{"compound": "gamma-copper monobromide", "space_group": "F-43m, cubic", "method": "LAK", "elastic stiffness constant C33 [GPa]": 54.7, "elastic stiffness constant C44 [GPa]": 15.4, "elastic stiffness constant C66 [GPa]": 15.4, "observed": "C44 14.7 GPa"}